Relaxed structures from a DFT study of La on Hf's site in a stack of amorphous HfO2 and amorphous SiO2 between TiN(001) electrodes with 1.7 more O per nm²

They can include metastable forms and reference structures, such as a clean host or a free molecule. Learned potentials proposed many of the starting structures, and made any amorphous part.

A periodic cell (Hf34LaN65O122Si24Ti65), relaxed in r2SCAN:
311
Lattice="10.79 0 0 0 10.79 0 -0.2897 2.055 31.5144" pbc="T T T"
N 10.607 1.198 0.006
N 1.468 3.649 0.001
N 5.58 4.477 0.04
N 0.61 7.783 0.017
N 8.902 9.47 0.047
N 6.427 0.352 0.063
N 3.974 2.004 0.065
N 8.104 2.801 0.122
N 9.746 5.335 0.083
N 7.23 6.939 0.087
N 4.728 8.611 0.081
N 2.286 10.282 0.052
Ti 4.354 10.692 0.093
Ti 6.007 2.393 0.184
Ti 3.533 4.072 0.161
Ti 1.049 5.754 0.151
Ti 5.161 6.55 0.159
Ti 2.693 8.204 0.155
N 8.523 0.75 2.117
Ti 10.595 1.162 2.09
N 1.859 1.579 2.104
Ti 8.159 2.812 2.135
N 10.177 3.238 2.105
Ti 1.42 3.6 2.144
N 3.525 4.063 2.142
N 7.68 4.886 2.121
Ti 9.718 5.309 2.133
N 1.025 5.727 2.122
Ti 3.1 6.136 2.145
N 5.191 6.56 2.135
Ti 7.298 6.984 2.14
N 9.333 7.394 2.102
Ti 0.563 7.833 2.146
N 2.681 8.226 2.124
N 6.857 9.049 2.104
Ti 8.921 9.474 2.122
N 0.198 9.89 2.083
Ti 2.252 10.339 2.133
N 4.359 10.71 2.137
Ti 6.463 0.328 2.162
Ti 3.909 1.97 2.15
N 6.026 2.401 2.15
Ti 5.646 4.485 2.179
Ti 4.792 8.654 2.168
Ti 6.024 2.398 4.243
Ti 3.522 4.067 4.248
N 9.754 5.314 4.245
Ti 1.047 5.737 4.218
Ti 5.185 6.56 4.239
N 0.623 7.815 4.23
Ti 2.696 8.224 4.244
Ti 6.87 9.062 4.242
N 8.93 9.469 4.23
N 6.446 0.331 4.263
Ti 8.516 0.759 4.314
N 10.592 1.173 4.253
Ti 1.874 1.584 4.316
N 3.938 1.997 4.29
N 8.102 2.821 4.267
Ti 10.17 3.232 4.301
N 1.45 3.653 4.255
N 5.61 4.483 4.261
Ti 7.69 4.886 4.288
N 3.115 6.147 4.257
N 7.274 6.972 4.253
Ti 9.344 7.388 4.281
N 4.787 8.638 4.254
Ti 0.207 9.896 4.26
N 2.282 10.309 4.267
Ti 4.361 10.723 4.265
Ti 5.612 4.487 6.339
Ti 9.761 5.317 6.341
N 5.204 6.562 6.344
Ti 0.629 7.818 6.317
N 2.716 8.232 6.335
Ti 4.814 8.639 6.335
Ti 8.94 9.46 6.337
N 8.518 0.75 6.395
Ti 10.6 1.165 6.396
N 1.868 1.594 6.417
N 6.02 2.406 6.38
Ti 8.088 2.832 6.412
N 10.166 3.24 6.416
Ti 1.435 3.667 6.375
N 3.524 4.082 6.373
N 7.685 4.895 6.384
N 1.046 5.743 6.364
Ti 3.14 6.151 6.381
Ti 7.272 6.966 6.38
N 9.353 7.387 6.385
N 6.875 9.052 6.402
N 0.218 9.89 6.378
Ti 2.287 10.313 6.403
N 4.368 10.717 6.394
Ti 6.447 11.112 6.364
Ti 3.938 2.017 6.462
Ti 3.509 4.145 8.441
N 5.594 4.491 8.388
N 9.774 5.31 8.425
Ti 5.215 6.569 8.416
N 0.647 7.821 8.417
Ti 2.717 8.214 8.393
N 4.841 8.656 8.394
N 8.956 9.453 8.409
Ti 4.434 10.65 8.403
Ti 8.485 0.704 8.462
Ti 1.846 1.657 8.484
Ti 5.972 2.417 8.473
Ti 10.185 3.306 8.476
N 1.429 3.715 8.494
Ti 7.675 4.85 8.461
Ti 1.032 5.779 8.47
N 7.295 6.961 8.546
Ti 9.416 7.375 8.473
Ti 0.191 9.831 8.458
N 6.431 11.11 8.492
N 10.607 1.173 8.573
N 8.081 2.81 8.617
N 3.149 6.168 8.554
Ti 6.906 9.099 8.569
N 3.916 2.013 8.665
N 2.331 10.308 8.67
O 2.983 8.174 10.316
O 0.243 9.911 10.426
O 8.566 0.73 10.493
O 5.894 2.553 10.543
O 7.669 4.824 10.503
O 5.31 6.488 10.454
O 9.316 7.181 10.51
O 1.117 5.946 10.568
O 7.194 8.944 10.585
O 1.751 2.058 10.661
O 10.147 3.114 10.69
O 3.25 4.192 10.694
Hf 3.915 2.236 10.845
Hf 7.291 6.836 10.762
Hf 7.865 2.808 10.901
Hf 3.423 6.376 10.993
Hf 10.655 1.048 11.055
Hf 2.193 9.83 11.06
O 3.987 10.962 11.284
Hf 1.08 4.093 11.422
Hf 10.63 7.164 11.999
Hf 7.965 10.121 12.073
O 1.528 8.262 12.332
O 1.27 11.055 12.383
O 6.861 1.074 12.513
O 10.471 5.191 12.637
O 9.524 1.052 12.715
O 2.502 5.577 12.669
O 4.095 7.575 12.734
O 9.399 8.754 12.734
O 8.116 3.449 12.815
O 7.146 6.689 12.858
O 6.173 9.383 12.962
O 3.905 2.221 13.077
O 5.277 4.656 13.133
Hf 4.996 11.013 13.189
O 1.415 3.39 13.447
Hf 7.099 4.827 13.83
Hf 3.515 4.215 13.88
Hf 2.378 7.259 13.961
Hf 5.679 7.639 13.978
Hf 8.15 1.7 14.086
O 0.107 7.2 14.158
O 3.518 10.131 14.242
La 1.829 1.088 14.375
O 8.238 10.389 14.361
Hf 0.002 4.617 14.61
Hf 9.783 8.865 14.775
O 4.119 6.383 14.895
O 5.88 11.59 14.976
O 9.78 2.835 15.052
O 6.89 3.207 15.088
O 1.82 5.521 15.087
O 0.103 10.473 15.241
O 8.762 5.195 15.38
O 6.481 6.123 15.473
O 7.979 8.232 15.535
O 5.496 9.018 15.543
O 4.161 3.77 15.726
O 2.233 8.182 15.766
O 8.214 1.358 16.184
Hf 7.141 10.187 16.171
Hf 5.144 2.066 16.428
Hf 3.73 9.386 16.396
O 1.195 2.06 16.51
Hf 8.288 3.449 16.645
O 3.444 11.479 16.563
O 0.156 4.878 16.727
Hf 4.83 5.646 16.688
O 10.194 7.629 16.726
Hf 8.169 6.697 16.824
Hf 10.249 11.756 16.762
Hf 1.356 6.555 16.969
O 9.055 10.053 17.209
O 4.394 7.543 17.269
O 6.311 3.574 17.495
O 6.163 11.46 17.569
O 3.03 5.514 17.745
O 9.689 2.593 17.883
Hf 2.259 1.65 18.144
O 8.645 4.956 18.109
O 6.46 6.349 18.076
O 6.741 9.127 18.079
O 1.422 8.393 18.19
O 0.619 10.925 18.216
O 4.128 2.489 18.256
Hf 10.202 8.948 18.443
Hf -0.156 4.205 18.622
O 3.945 9.564 18.553
O 0.799 6.022 18.909
O 8.818 7.467 18.916
Hf 5.377 7.953 18.98
O 1.618 3.381 19.113
Hf 5.858 2.913 19.374
Hf 7.003 10.794 19.361
O 7.517 1.899 19.464
Hf 2.377 9.124 19.724
Hf 2.535 5.41 19.793
O 8.947 10.16 19.948
Hf 8.091 5.928 19.981
O 2.561 11.372 20.005
O 3.297 7.368 20.067
O 5.251 11.863 20.165
O 4.371 4.528 20.274
O 9.814 4.64 20.534
O 0.371 9.118 20.459
O 6.809 4.316 20.578
O 5.981 6.673 20.563
O 6.173 9.313 20.623
Si 3.847 11.646 20.942
Si 5.554 5.233 21.15
Si 9.966 9.962 21.209
O 1.453 5.133 21.453
O 4.01 10.177 21.675
O 10.569 11.308 21.831
Si 0.03 4.513 21.878
O 8.235 6.403 21.873
O 3.747 2.115 21.971
Si 5.572 9.749 22.055
O 0.243 2.968 22.305
O 9.236 9.128 22.38
O 6.399 11.055 22.563
O 5.354 5.069 22.73
Si 0.357 1.517 22.958
O 10.105 5.193 23.157
O 5.547 8.661 23.239
Si 8.691 5.965 23.349
O 1.895 11.898 23.305
O 6.412 2.767 23.434
Si 3.285 1.883 23.541
O 0.554 8.383 23.718
Si 9.729 8.622 23.844
Si 6.172 4.301 23.927
Si 6.117 12.021 23.854
O 3.107 9.131 24.049
O 7.589 5.042 24.105
O 8.938 7.287 24.245
O 4.521 11.842 24.2
O 10.388 12.118 24.372
O 3.056 3.174 24.485
Si 4.545 8.526 24.5
Si 1.691 8.851 24.779
O 4.278 6.975 24.864
O 9.488 9.744 24.973
O 7.043 11.544 25.052
O 5.283 4.264 25.282
O 1.204 10.219 25.466
Si 10.519 10.903 25.458
Si 3.763 3.918 25.764
O 1.927 7.677 25.875
O 5.075 9.195 25.881
O 2.896 5.233 26.133
Si 3.253 6.783 26.13
Si 7.14 11.637 26.673
O 10.246 11.409 26.934
O 7.856 2.26 26.983
O 3.764 3.131 27.162
O 7.859 10.269 27.162
O 5.61 11.757 27.205
O 4.003 7.373 27.455
Si 4.909 8.736 27.457
O 8.229 4.867 27.598
O 8.693 7.559 27.616
O 1.705 12.473 27.655
O 10.187 3.06 27.819
Si 8.588 3.32 27.976
Si 0.121 12.413 28.022
O 6.33 8.503 28.147
Si 7.914 8.937 28.11
O 4.176 9.909 28.33
Si 2.841 2.575 28.384
Si 8.562 6.182 28.529
Si 5.006 11.301 28.633
O 3.935 12.42 29.231
O 2.118 3.562 29.415
O 9.832 5.703 29.442
O 8.121 2.979 29.483
O 8.681 9.346 29.473
O -0.079 11.863 29.505
O 7.376 6.559 29.574
O 6.255 11.105 29.597
Ti 8.193 2.834 31.297
Ti 1.655 3.64 31.277
Ti 9.937 5.336 31.263
Ti 8.993 9.413 31.277
Ti -0.092 11.908 31.346
Ti 7.336 6.909 31.38
N 2.817 8.196 31.51
Ti 6.547 11.127 31.451

A periodic cell (Hf35N65O122Si24Ti65), relaxed in r2SCAN:
311
Lattice="10.79 0 0 0 10.79 0 -0.2897 2.055 31.5144" pbc="T T T"
N 10.622 1.2 0.005
N 1.482 3.652 0.001
N 5.596 4.478 0.037
N 0.625 7.783 0.015
N 8.917 9.467 0.044
N 6.444 0.355 0.059
N 3.988 2.004 0.059
N 8.123 2.805 0.114
N 9.759 5.341 0.075
Ti 1.064 5.757 0.149
N 7.247 6.941 0.081
N 4.743 8.612 0.075
N 2.302 10.283 0.052
Ti 4.367 10.696 0.089
Ti 6.024 2.393 0.18
Ti 3.549 4.073 0.158
Ti 5.178 6.55 0.157
Ti 2.71 8.204 0.155
N 8.542 0.75 2.112
Ti 10.613 1.162 2.088
N 1.877 1.579 2.101
Ti 3.928 1.971 2.145
N 6.046 2.401 2.144
Ti 8.177 2.813 2.128
N 10.194 3.239 2.103
Ti 1.437 3.601 2.143
N 3.543 4.063 2.138
N 7.699 4.887 2.118
Ti 9.736 5.312 2.132
N 1.043 5.728 2.121
Ti 3.117 6.136 2.141
N 5.209 6.56 2.132
Ti 7.317 6.983 2.136
N 9.351 7.393 2.103
Ti 0.579 7.831 2.145
N 2.699 8.225 2.126
N 6.876 9.048 2.1
Ti 8.939 9.468 2.119
N 0.217 9.889 2.087
Ti 2.27 10.337 2.131
N 4.377 10.709 2.132
Ti 6.483 0.326 2.158
Ti 5.666 4.485 2.177
Ti 4.811 8.654 2.164
Ti 6.05 2.396 4.233
Ti 3.543 4.067 4.247
N 9.775 5.313 4.244
Ti 1.07 5.736 4.221
Ti 5.205 6.557 4.234
N 0.645 7.813 4.236
Ti 2.717 8.221 4.244
N 4.809 8.634 4.248
Ti 6.893 9.057 4.238
N 8.953 9.465 4.233
N 6.47 0.328 4.255
Ti 8.54 0.756 4.311
N 10.612 1.17 4.253
Ti 1.891 1.582 4.31
N 3.959 1.995 4.286
N 8.125 2.819 4.264
Ti 10.19 3.231 4.299
N 1.47 3.651 4.252
N 5.632 4.48 4.257
Ti 7.712 4.885 4.286
N 3.136 6.145 4.26
N 7.297 6.969 4.255
Ti 9.365 7.386 4.284
Ti 0.23 9.892 4.267
N 2.303 10.305 4.267
Ti 4.381 10.718 4.261
Ti 5.634 4.484 6.333
Ti 9.789 5.32 6.341
N 5.229 6.557 6.343
Ti 0.652 7.815 6.332
N 2.741 8.228 6.342
Ti 4.842 8.626 6.324
Ti 8.97 9.449 6.345
N 8.545 0.744 6.391
Ti 10.623 1.157 6.395
N 1.89 1.589 6.409
N 6.048 2.401 6.364
Ti 8.109 2.83 6.418
N 10.19 3.237 6.41
Ti 1.463 3.663 6.373
N 3.549 4.081 6.363
N 7.711 4.893 6.378
N 1.071 5.74 6.367
Ti 3.16 6.149 6.391
Ti 7.299 6.961 6.387
N 9.379 7.383 6.395
N 6.903 9.044 6.399
N 0.24 9.885 6.388
Ti 2.307 10.307 6.405
N 4.395 10.709 6.371
Ti 6.479 11.103 6.351
Ti 3.966 2.013 6.454
Ti 6.043 2.41 8.449
Ti 3.539 4.159 8.423
N 5.622 4.48 8.388
Ti 7.697 4.86 8.447
N 9.801 5.307 8.426
Ti 5.24 6.566 8.416
N 0.676 7.819 8.448
Ti 2.748 8.215 8.406
N 4.875 8.645 8.384
N 8.984 9.444 8.43
Ti 4.471 10.615 8.353
Ti 8.513 0.688 8.459
Ti 1.833 1.64 8.473
Ti 10.205 3.301 8.46
N 1.455 3.704 8.505
Ti 1.057 5.774 8.467
Ti 9.441 7.369 8.487
Ti 0.23 9.828 8.468
N 6.455 11.097 8.479
N 10.624 1.164 8.589
N 3.952 1.998 8.614
N 8.118 2.81 8.608
N 3.172 6.175 8.58
N 7.32 6.956 8.571
Ti 6.935 9.084 8.56
N 2.374 10.314 8.713
O 3.099 8.241 10.342
O 8.553 0.73 10.485
O 7.705 4.822 10.513
O 5.315 6.451 10.469
O 9.331 7.135 10.545
O 0.294 9.943 10.494
O 1.786 1.976 10.643
Hf 3.974 2.191 10.64
O 5.957 2.503 10.552
O 1.163 5.912 10.576
O 7.188 8.929 10.631
O 10.185 3.099 10.72
O 3.305 4.135 10.655
Hf 7.291 6.826 10.787
Hf 7.917 2.848 10.851
Hf 3.42 6.376 10.971
Hf 10.64 1.054 11.079
Hf 2.221 9.839 11.095
Hf 1.184 4.028 11.396
O 3.962 11.081 11.555
Hf 10.659 7.082 12.012
Hf 7.979 10.117 12.094
O 1.57 8.198 12.273
O 1.306 11.138 12.52
O 6.748 0.955 12.652
O 9.432 0.963 12.674
O 10.619 5.098 12.677
O 2.574 5.479 12.659
O 4.111 7.546 12.773
O 9.375 8.662 12.751
O 8.051 3.329 12.868
O 7.001 6.479 12.875
O 6.207 9.278 13.107
O 5.179 4.222 13.253
O 1.538 3.129 13.383
Hf 4.995 10.863 13.371
Hf 7.002 4.646 13.915
Hf 2.395 7.163 13.939
Hf 3.373 4.088 14.043
Hf 5.684 7.515 14.038
O 0.229 7.274 14.148
Hf 8.119 1.65 14.159
O 3.798 1.884 14.193
O 3.265 10.079 14.298
O 8.359 10.35 14.342
Hf 1.92 11.621 14.314
Hf -0.05 4.296 14.596
Hf 9.869 8.824 14.767
O 9.915 2.466 14.906
O 4.133 6.272 14.9
O 8.886 5.194 14.988
O 1.783 5.357 15.03
O 0.384 10.4 15.048
O 5.953 11.411 15.144
O 6.957 3.133 15.356
O 7.956 8.1 15.425
O 6.49 5.989 15.547
O 5.388 8.932 15.602
O 2.288 7.946 15.826
O 4.062 3.818 15.895
Hf 7.213 9.975 16.027
O 1.393 1.878 16.175
O 8.219 1.124 16.272
Hf 4.742 1.928 16.266
Hf 8.335 6.392 16.539
Hf 10.309 11.7 16.483
O 0.108 4.708 16.649
Hf 3.665 9.155 16.62
Hf 4.777 5.551 16.747
O 10.185 7.446 16.73
O 9.313 9.824 16.822
O 3.463 11.205 16.763
Hf 1.299 6.388 16.899
Hf 7.772 2.88 17.305
O 4.603 7.448 17.469
O 6.17 1.509 17.674
O 6.02 4.162 17.684
O 9.733 2.425 17.787
O 2.963 5.563 17.781
O 8.59 4.838 18.025
O 6.792 9.706 18.042
Hf 2.097 1.608 18.13
O 0.579 10.953 18.073
O 3.882 2.556 18.177
O 7.042 6.828 18.214
O 1.509 8.405 18.178
Hf 10.304 8.938 18.366
Hf 10.519 4.108 18.559
O 4.033 9.428 18.725
O 0.676 5.922 18.823
Hf 5.711 8.153 18.988
O 1.435 3.244 19.094
Hf 5.507 3.136 19.307
O 7.509 2.371 19.366
O 9.226 7.618 19.361
Hf 7.043 11.169 19.405
Hf 2.366 9.1 19.832
Hf 2.373 5.496 19.853
Hf 8.201 6.013 19.892
O 8.937 10.496 19.87
O 2.582 11.375 19.956
O 5.245 12.016 20.154
O 4.218 4.59 20.299
O 6.645 4.572 20.429
O 2.837 7.326 20.416
O 0.377 9.362 20.381
O 9.723 4.612 20.494
O 5.563 6.911 20.56
O 6.35 9.521 20.61
Si 3.839 11.689 20.916
Si 5.424 5.41 21.113
Si 9.926 10.128 21.124
O 1.326 5.103 21.47
O 4.079 10.223 21.619
O 7.985 6.454 21.803
O 3.693 2.15 21.942
Si -0.112 4.541 21.875
O 10.504 11.41 21.881
Si 5.649 9.849 22.035
O 9.195 9.219 22.243
O 0.094 3.041 22.404
O 6.411 11.191 22.543
O 5.268 5.164 22.693
Si 0.297 1.593 23.019
O 9.94 5.32 23.07
O 5.579 8.765 23.218
Si 8.528 6.088 23.27
O 1.848 11.968 23.294
O 6.359 2.873 23.419
Si 3.244 1.939 23.523
O 0.506 8.456 23.612
Si 9.681 8.723 23.72
Si 6.091 12.127 23.85
Si 6.084 4.41 23.897
O 3.086 9.175 23.96
O 7.478 5.179 24.107
O 8.83 7.426 24.119
O 4.493 11.908 24.17
Si 4.529 8.594 24.445
O 3.012 3.229 24.463
O 10.377 12.204 24.453
Si 1.658 8.888 24.678
O 4.266 7.039 24.807
O 9.459 9.825 24.875
O 7.014 11.623 25.036
O 5.218 4.337 25.262
O 1.183 10.24 25.404
Si 10.503 10.925 25.459
Si 3.71 3.971 25.75
O 1.887 7.705 25.761
O 5.029 9.264 25.838
O 2.853 5.293 26.099
Si 3.222 6.839 26.06
Si 7.133 11.664 26.66
O 7.872 2.268 26.983
O 10.256 11.357 26.964
O 3.719 3.175 27.142
O 7.837 10.277 27.119
O 5.608 11.796 27.2
O 3.95 7.437 27.392
Si 4.882 8.782 27.412
O 8.251 4.871 27.596
O 8.684 7.568 27.597
O 1.713 12.458 27.659
O 10.204 3.041 27.804
Si 8.61 3.324 27.974
Si 0.129 12.391 28.029
O 6.308 8.508 28.085
Si 7.895 8.946 28.08
O 4.172 9.947 28.311
Si 2.832 2.59 28.378
Si 8.569 6.194 28.521
Si 5.011 11.329 28.628
O 3.947 12.456 29.221
O 2.105 3.569 29.412
O 9.842 5.72 29.435
O 8.658 9.357 29.447
O 8.146 2.982 29.482
O -0.069 11.857 29.514
O 7.382 6.573 29.563
O 6.259 11.114 29.587
Ti 8.215 2.835 31.296
Ti 1.663 3.642 31.28
Ti 9.948 5.343 31.257
Ti 8.997 9.415 31.253
Ti 7.353 6.911 31.375
Ti 6.558 11.129 31.447
Ti -0.075 11.904 31.356
N 2.833 8.197 31.507

A periodic cell (Hf34LaN65O122Si24Ti65), relaxed in HSE06:
311
Lattice="10.79 0 0 0 10.79 0 -0.2897 2.055 31.5144" pbc="T T T"
N 6.413 0.348 0.092
N 10.6 1.195 0.052
N 3.956 2.001 0.084
N 1.468 3.635 0.052
N 5.576 4.486 0.078
N 9.736 5.345 0.131
N 0.603 7.787 0.067
N 4.707 8.609 0.126
N 8.902 9.474 0.078
N 2.291 10.297 0.114
Ti 4.358 10.682 0.14
Ti 5.991 2.366 0.234
N 8.099 2.816 0.16
Ti 3.514 4.091 0.203
Ti 1.078 5.764 0.201
Ti 5.105 6.556 0.205
N 7.228 6.917 0.15
Ti 2.678 8.188 0.202
N 8.509 0.754 2.143
Ti 10.603 1.146 2.134
N 1.853 1.583 2.13
Ti 8.158 2.812 2.146
N 10.169 3.24 2.114
N 7.675 4.877 2.14
N 1.013 5.725 2.15
Ti 3.1 6.122 2.133
Ti 7.287 6.969 2.147
N 9.33 7.399 2.118
N 2.669 8.228 2.145
N 6.848 9.054 2.109
N 0.186 9.889 2.09
Ti 6.454 0.355 2.192
Ti 3.9 1.976 2.163
N 6.02 2.406 2.178
Ti 1.405 3.567 2.189
N 3.518 4.06 2.169
Ti 5.667 4.489 2.219
Ti 9.677 5.322 2.172
N 5.185 6.561 2.164
Ti 0.55 7.862 2.196
Ti 4.807 8.65 2.21
Ti 8.895 9.459 2.171
Ti 2.242 10.37 2.173
N 4.36 10.708 2.157
Ti 6.005 2.361 4.217
N 9.747 5.305 4.242
Ti 1.081 5.754 4.225
Ti 5.136 6.578 4.242
N 0.607 7.816 4.228
Ti 6.878 9.092 4.232
N 8.928 9.471 4.237
N 6.439 0.322 4.269
N 10.584 1.179 4.261
Ti 1.903 1.592 4.343
N 3.925 2 4.302
N 8.096 2.828 4.268
Ti 10.17 3.252 4.313
N 1.448 3.651 4.253
Ti 3.509 4.092 4.255
N 5.592 4.484 4.27
Ti 7.662 4.853 4.316
N 3.116 6.151 4.271
N 7.268 6.968 4.253
Ti 9.363 7.353 4.311
Ti 2.666 8.194 4.265
N 4.774 8.639 4.26
Ti 0.174 9.886 4.257
N 2.275 10.311 4.27
Ti 4.395 10.723 4.286
Ti 8.46 0.784 4.356
Ti 1.411 3.63 6.337
Ti 5.634 4.509 6.311
Ti 9.721 5.331 6.301
N 5.194 6.563 6.327
Ti 0.636 7.848 6.275
N 2.714 8.232 6.334
Ti 4.818 8.621 6.304
Ti 8.923 9.433 6.307
Ti 6.44 11.115 6.346
N 8.512 0.745 6.386
Ti 10.609 1.144 6.373
N 1.862 1.605 6.41
N 6.017 2.404 6.374
Ti 8.081 2.846 6.421
N 10.152 3.241 6.42
N 3.519 4.085 6.36
N 7.681 4.898 6.385
N 1.038 5.744 6.359
Ti 3.18 6.134 6.413
Ti 7.228 6.949 6.387
N 9.344 7.383 6.39
N 6.87 9.057 6.404
N 0.204 9.885 6.389
Ti 2.268 10.354 6.367
N 4.359 10.715 6.386
Ti 3.92 2.042 6.487
Ti 8.438 0.734 8.422
Ti 1.861 1.654 8.446
Ti 10.2 3.346 8.443
Ti 3.501 4.153 8.413
N 5.585 4.493 8.363
Ti 7.648 4.809 8.428
N 9.766 5.302 8.403
Ti 1.045 5.782 8.432
Ti 5.189 6.594 8.388
Ti 9.438 7.336 8.438
N 0.639 7.831 8.395
Ti 2.674 8.211 8.364
N 4.843 8.657 8.361
N 8.957 9.452 8.379
Ti 0.129 9.821 8.444
Ti 4.463 10.639 8.357
N 10.614 1.169 8.54
Ti 5.949 2.389 8.459
N 1.429 3.711 8.464
N 7.29 6.96 8.517
N 6.42 11.114 8.482
N 3.905 2.013 8.65
N 8.078 2.812 8.602
N 3.14 6.179 8.555
Ti 6.915 9.13 8.569
N 2.333 10.314 8.627
O 2.977 8.193 10.273
O 5.297 6.502 10.427
O 0.249 9.919 10.377
O 8.559 0.733 10.454
O 5.89 2.544 10.515
O 7.657 4.822 10.464
O 1.104 5.94 10.536
O 9.311 7.178 10.472
O 7.193 8.949 10.534
O 1.743 2.064 10.634
O 10.15 3.121 10.651
O 3.241 4.195 10.667
Hf 7.281 6.826 10.71
Hf 3.904 2.239 10.81
Hf 7.857 2.811 10.867
Hf 3.407 6.387 10.947
Hf 10.645 1.057 11.002
Hf 2.193 9.84 11.036
O 3.974 10.973 11.278
Hf 1.087 4.096 11.403
Hf 10.621 7.163 11.968
Hf 7.961 10.13 12.047
O 1.524 8.253 12.287
O 1.249 11.059 12.347
O 6.857 1.072 12.495
O 10.483 5.195 12.621
O 2.51 5.576 12.637
O 9.503 1.045 12.665
O 4.078 7.591 12.706
O 9.389 8.752 12.702
O 8.107 3.449 12.783
O 7.135 6.688 12.819
O 6.167 9.39 12.92
O 3.902 2.225 13.061
O 5.284 4.655 13.12
Hf 5 11.028 13.178
O 1.422 3.394 13.433
Hf 7.105 4.834 13.808
Hf 3.524 4.22 13.86
Hf 2.371 7.259 13.93
Hf 5.67 7.645 13.93
Hf 8.158 1.704 14.056
O 0.112 7.221 14.123
O 3.512 10.156 14.228
La 1.824 1.085 14.34
O 8.236 10.388 14.331
Hf 0.007 4.617 14.592
Hf 9.781 8.872 14.739
O 4.119 6.39 14.859
O 9.784 2.844 15.02
O 5.888 11.598 14.963
O 6.91 3.212 15.065
O 1.819 5.534 15.063
O 0.095 10.481 15.216
O 8.767 5.2 15.361
O 6.487 6.138 15.435
O 7.998 8.248 15.538
O 5.506 9.027 15.502
O 4.182 3.78 15.707
O 2.245 8.185 15.74
O 8.232 1.357 16.149
Hf 7.151 10.194 16.155
Hf 5.158 2.071 16.42
Hf 3.744 9.393 16.365
O 1.207 2.038 16.484
Hf 8.301 3.447 16.616
Hf 4.835 5.668 16.649
O 3.459 11.483 16.55
O 0.163 4.883 16.705
O 10.2 7.636 16.712
Hf 8.179 6.699 16.808
Hf 10.26 11.75 16.75
Hf 1.362 6.564 16.952
O 4.404 7.557 17.236
O 9.054 10.07 17.222
O 6.34 3.544 17.484
O 6.182 11.463 17.557
O 3.044 5.529 17.728
O 9.698 2.595 17.855
O 6.454 6.351 18.038
Hf 2.274 1.64 18.122
O 8.654 4.957 18.09
O 6.733 9.131 18.073
O 4.144 2.486 18.242
O 1.413 8.387 18.18
O 0.635 10.922 18.2
Hf 10.2 8.946 18.438
O 3.939 9.555 18.53
Hf -0.147 4.205 18.598
O 0.812 6.011 18.89
O 8.819 7.459 18.894
Hf 5.373 7.949 18.958
O 1.628 3.379 19.077
Hf 5.872 2.901 19.363
Hf 7.011 10.784 19.358
O 7.523 1.882 19.476
Hf 2.381 9.119 19.703
Hf 2.546 5.396 19.769
Hf 8.105 5.919 19.972
O 3.303 7.364 20.044
O 8.955 10.148 19.963
O 2.582 11.369 19.991
O 5.258 11.863 20.171
O 4.383 4.526 20.275
O 0.379 9.121 20.447
O 9.822 4.634 20.517
O 5.996 6.664 20.538
O 6.819 4.314 20.556
O 6.17 9.319 20.63
Si 3.855 11.642 20.945
Si 5.57 5.229 21.139
Si 9.983 9.959 21.214
O 1.456 5.106 21.427
O 4.014 10.181 21.683
O -0.199 11.297 21.843
Si 0.032 4.505 21.864
O 8.239 6.388 21.864
O 3.747 2.104 21.978
Si 5.572 9.752 22.065
O 0.215 2.962 22.311
O 9.274 9.121 22.392
O 6.401 11.046 22.598
O 5.385 5.06 22.72
Si 0.355 1.518 22.972
O 10.118 5.202 23.137
O 5.538 8.661 23.246
Si 8.7 5.961 23.34
O 1.894 11.925 23.329
O 6.422 2.759 23.459
Si 3.292 1.89 23.551
O 0.567 8.362 23.754
Si 6.187 4.298 23.931
Si 9.746 8.614 23.86
Si 6.121 12.018 23.884
O 7.606 5.034 24.102
O 3.11 9.127 24.074
O 8.943 7.281 24.239
O 4.524 11.85 24.215
O 10.39 12.103 24.386
O 3.076 3.182 24.495
Si 4.549 8.523 24.514
Si 1.7 8.841 24.809
O 4.284 6.974 24.877
O 9.504 9.734 24.99
O 7.039 11.553 25.094
O 5.293 4.27 25.285
O 1.21 10.211 25.486
Si 10.53 10.896 25.478
Si 3.778 3.919 25.777
O 1.945 7.676 25.908
O 5.082 9.186 25.894
Si 3.271 6.781 26.149
O 2.915 5.233 26.152
Si 7.153 11.636 26.715
O 7.861 2.259 27.035
O 10.266 11.408 26.955
O 3.762 3.128 27.176
O 7.88 10.275 27.21
O 5.63 11.748 27.255
O 4.026 7.366 27.47
Si 4.926 8.731 27.469
O 8.249 4.868 27.66
O 8.718 7.558 27.68
O 1.707 12.471 27.691
O 10.188 3.044 27.87
Si 8.593 3.316 28.029
Si 0.127 12.401 28.06
O 6.348 8.499 28.152
Si 7.928 8.937 28.153
O 4.192 9.896 28.347
Si 2.85 2.57 28.405
Si 8.578 6.182 28.588
Si 5.01 11.286 28.671
O 3.937 12.41 29.251
O 2.128 3.549 29.447
O 8.12 2.981 29.534
O 9.832 5.707 29.519
O 8.671 9.34 29.531
O -0.065 11.855 29.549
O 7.379 6.565 29.617
O 6.237 11.088 29.658
Ti 8.182 2.835 31.337
Ti 1.693 3.643 31.298
Ti 9.94 5.335 31.33
Ti 9.011 9.392 31.32
Ti 7.307 6.894 31.405
Ti -0.14 11.914 31.382
N 2.813 8.201 31.494
Ti 6.556 11.17 31.495
